Calculated properties

Calculations on Mo6Ti10N15 (space group P4/mmm) with r2SCAN yield a compression modulus of 310 GPa.

With r²SCAN+rVV10, we obtain for the (110) facet of In2AuPdRh (space group Cmmm) a workfunction of 4.50 eV.

With r2SCAN, we obtain for V2Ta3Si3C (space group P63/mcm) (remark: the magnetic order is undecided) a maximum atomic magnetic moment μ_max of 0.21 μB, a net magnetization of 0.00 T, an abs(P(E_F)) of 0.00 % and a min(E_non-FM) − E_FM of 0.0 meV per magnetic atom.

With r²SCAN+U, scaled to measurement, we obtain for GaZnLuO4 (space group P4122) a Mn²⁺ emission energy (r2SCAN+U) of 2.55 eV.

Calculations on the (100) surface of Ca4V2O9 (space group P21/c) with r²SCAN+U yield a surface energy σ of 0.49 J/m2.

With r2SCAN, we obtain for the (001) facet of Al2Cu2SeS3 (space group C2) a surface energy σ of 0.56 J/m2.

With HSE06, we obtain for Tl2Ca11Ge17O48 (space group P1) a crystal density of 5.14 g cm⁻³.

With r2SCAN, we obtain for a neutral vacancy on the nitrogen sublattice (VN) in Y6N5F (space group C2/m) a total magnetic moment change ΔM upon vacancy formation of 0.00 μB.